With ωB97X-D3(BJ), we obtain for the gas-phase oxidative-addition pathway from Co(CO)<sub>3</sub> + Si<sub>2</sub>H<sub>6</sub> to Co(SiH<sub>3</sub>)<sub>2</sub>(CO)<sub>3</sub> a Hirshfeld charge q_Co in reactant 1 of 0.06 e, a second-reactant Si-Si bond length for the bond that reacts of 2.33 Å, a Mayer bond index of the reacting Si–Si bond of the second reactant of 0.95 and a reaction-site Si charge in the second reactant from Hirshfeld population analysis of 0.2 e.